First-principles data

CaAlAsO (space group P6_3mc, hexagonal); PBEsol; bulk modulus: 72 GPa
Au2GeSb (space group R-3m, rhombohedral), neutral Ge antisite on the Sb site (GeSb), 28 atoms per supercell; HISS; electronic density of states near the Fermi level (within about 0.4 eV): 0.382 states/eV per atom
CrBO4 (space group I-4, tetragonal); PBEsol+U; directionally averaged hole effective mass (harmonic mean): 2.403 m₀; highest spin magnetic moment among all atomic sites: 1.198 μB
Nb6AlGaC2 (space group Amm2, orthorhombic); SOGGA; electronic density of states near the Fermi level (within about 0.4 eV): 0.456 states/eV per atom
AgInSn(11-20) surface (space group R3m, rhombohedral), thickness t = 6.7 Å; HSE12s (remark: doubtful); WF: 4.1 eV
Cd5HgS4Se2 (space group P3m1, trigonal), neutral Se self-interstitial (Se_i), 36-atom supercell, referenced to the pure elements; r2SCAN+D4; formation energy E_f: 1.4 eV
La2AgIn3 (space group P3m1), (11-20) surface, 9.8 Å film; MGGAC; WF: 3.8 eV
W3PN2 (space group P-62c, hexagonal); r²SCAN (remark: doubtful: the cell and its end members may not have kept one structure); mixing energy relative to WN and WP in the P-6m2 structure: 259.4 meV/atom